Simulation summary

Intact adsorbed Mo(CO)6 on bare cubic TaN(100), distorted (coverage 0.65 per nm²) was studied in r2SCAN on r2SCAN+rVV10 geometries (remark: the thin slab distorts; the surface is metastable, as it has a lower form), where its work function with the adsorbate equals 4.28 eV.
Within r2SCAN on r2SCAN+rVV10 geometries, intact adsorbed hexafluoroacetylacetone (enol) on clean Si-Co-Si trilayer-terminated CoSi₂(111) (coverage 0.91 per nm²) is found to have a work function with the adsorbate of 5.56 eV.
Within r2SCAN on r2SCAN+rVV10 geometries, reacted H2S (split into S (on Ru) and 2 × H (on Ru)) on bare (0001)-oriented ruthenium surface (coverage 0.99 per nm²) (remark: other products may be lower) is found to have a work function with the adsorbate of 5.09 eV.
Within r2SCAN on r2SCAN+rVV10 geometries, intact adsorbed NMe3 on bare (111)-oriented copper surface (coverage 1.14 per nm²) is found to have a work function with the adsorbate of 3.69 eV.
Reacted COS (split into CO (on Ir) and S (on Ir)) on bare (111)-oriented iridium surface (coverage 0.98 per nm²) was studied in r2SCAN on r2SCAN+rVV10 geometries (remark: other products may be lower), where its work function with the adsorbate equals 5.56 eV.
Within r2SCAN on r2SCAN+rVV10 geometries, intact adsorbed AlMe3 on clean NiAl(110) (coverage 1.08 per nm²) is found to have a work function with the adsorbate of 4.69 eV.
Intact adsorbed acetone on clean RuAl(110) (coverage 1.00 per nm²) was studied in r2SCAN on r2SCAN+rVV10 geometries, where its work function with the adsorbate equals 4.10 eV.
The adsorbed product of the step WCl4* → WCl3* + Cl* (earlier: WCl5 dissociates at its bond to Cl) on bare (110)-oriented molybdenum surface (coverage 0.89 per nm²) was studied in r2SCAN on r2SCAN+rVV10 geometries (remark: the product may have lower forms), where its work function with the adsorbate equals 4.22 eV.
Within r2SCAN on r2SCAN+rVV10 geometries, intact adsorbed O3 on bare NiSi (010) substrate (Pnma axes, b < a, c) (coverage 0.89 per nm²) (remark: the thin slab distorts; the surface is metastable, as it has a lower form; at best metastable, as a reacted form is lower) is found to have a work function with the adsorbate of 5.20 eV.
Within r2SCAN on r2SCAN+rVV10 geometries, intact adsorbed HfF4 on clean TiN(100) (coverage 0.86 per nm²) is found to have a work function with the adsorbate of 2.96 eV.
The adsorbed product of the step CoCp(CO)2 → Co(C5H5)(CO)* + CO* on bare (111)-oriented rhodium surface (coverage 1.01 per nm²) was studied in r2SCAN on r2SCAN+rVV10 geometries (remark: the product may have lower forms), where its work function with the adsorbate equals 4.66 eV.